First-principles data

When Ag1 Co3 Nb2 (space group R-3m) (-0.5% uniaxial strain along [1-100]) is calculated with MACE-MPA-0 (machine-learned potential), the strain energy Es is 0.191 meV per atom and the axial stress under uniaxial loading (tensile positive) is -0.878 GPa. We ran CHGNet 0.3.0 (machine-learned potential) on Br1 F1 Na2 (space group Pmmn) (-0.8% biaxial strain in the (100) plane) and found that its strain energy Es is 0.547 meV per atom and its average in-plane stress (tensile positive) is -0.504 GPa. When yttrium orthoniobate (space group P2/c) (+1% biaxial strain in the (010) plane) is calculated with SevenNet-l3i5 (machine-learned potential), the strain energy Es is 2.237 meV per atom and the average in-plane stress (tensile positive) is 2.783 GPa. When Cd2SSe (space group P-4m2) (+1.5% biaxial strain in the (001) plane) is calculated with DFT (PBEsol), the strain energy Es is 1.452 meV per atom and the average in-plane stress (tensile positive) is 0.662 GPa. When alpha-titanium (space group P63/mmc) (-0.8% biaxial strain in the (0001) plane) is calculated with GFN1-xTB (tight binding), the strain energy Es is 1.638 meV per atom and the average in-plane stress (tensile positive) is -2.206 GPa. We ran PET-OMAD-S (machine-learned potential) on Ge1 N8 Si2 Sn3 (space group Pm) (-0.75% biaxial strain in the (001) plane) and found that its strain energy Es is 1.103 meV per atom and its average in-plane stress (tensile positive) is -1.776 GPa. We ran DFT (PBEsol) on NaCl-type silver(I) iodide (+1.6% biaxial strain in the (001) plane) and found that its strain energy Es is 2.942 meV per atom and its average in-plane stress (tensile positive) is 1.055 GPa. When a 2D sheet of Ga1 In5 Se2 Te4 (+3% biaxial strain in its plane) is calculated with PET-MAD-S 1.6 (machine-learned potential), the strain energy Es is 12.13 meV per atom and the average in-plane stress σ2D (+ tensile, − compressive) is 1.601 N/m. We ran PET-OMat-S (machine-learned potential) on Sn1 Ti2 (space group P63/mmc) (+1% biaxial strain in the (0001) plane) and found that its strain energy Es is 3.258 meV per atom and its average in-plane stress (tensile positive) is 2.746 GPa. When Cs2RbInF6 (space group Fm-3m) (-4.5% uniaxial strain along [111], other dimensions held) is calculated with DFT (PBEsol), the strain energy Es is 6.300 meV per atom and the axial stress under uniaxial loading (tensile positive) is -2.281 GPa. We ran DFT (PBE) on Fe1 S1 Te1 (space group P21/c) (+1% uniaxial strain along [010]) and found that its strain energy Es is 1.029 meV per atom and its axial stress under uniaxial loading (tensile positive) is 1.875 GPa. When lead zirconate titanate 50/50 (space group Amm2) (-2.25% biaxial strain in the (001) plane) is calculated with DFT (PBE), the strain energy Es is 2.300 meV per atom and the average in-plane stress (tensile positive) is -1.292 GPa.